Computed values

free-standing (-111) slab of monoclinic (P21/c) HfO2 with 5 cation layers, adsorbate-free by one-shot HSE06 on r²SCAN+rVV10 orbitals and geometries (remark: not checked against measurements; the k-mesh can miss a band edge) → ionisation energy (mean of both faces) 7.60 eV, electron affinity (mean of both faces) 2.16 eV, calculated band gap (counting any surface states) 5.4 eV
a free-standing (111) film of 5 cation layers cut from polar orthorhombic (Pca21) ZrO2, polar axis c, with 3 HCl taken up on each face per 46 Å² cell by one-shot HSE06 on r²SCAN+rVV10 orbitals and geometries (remark: not checked against measurements; it may have no barrier to the lower form; sensitive to the arrangement of H; only metastable; the k-mesh can miss a band edge) → ionisation energy (polarization's positive face) 6.65 eV, ionisation energy (polarization's negative face) 8.65 eV, electron affinity (polarization's positive face) 3.13 eV, electron affinity (polarization's negative face) 5.14 eV, calculated band gap (counting any surface states) 3.5 eV
free-standing (010) slab of monoclinic (P21/c) Hf0.5Zr0.5O2 with 6 cation layers, Hf and Zr ordered on alternate planes, bare slab biaxially strained by +1.5% by one-shot HSE06 on r²SCAN+rVV10 orbitals and geometries (remark: this method missed its lab check; the k-mesh can miss a band edge) → ionisation energy (from the bulk band edge, mean of both faces) 8.84 eV